Calculated properties

With rev-vdW-DF2, we obtain for the reaction tmeda* → CH3N(CH3)CH2CH2* + N(CH3)2* on Al-terminated Ni2Al3(10-11) (tmeda: tetramethylethylenediamine) a transition-state C–N bond length for the bond being broken of 2.28 Å, a TS imaginary mode frequency with a frozen slab (absolute value) of 250 cm^-1, a net Bader charge of the adsorbate at the transition state of -0.91 e and a change in forward activation energy on including zero-point energy of -0.21 eV.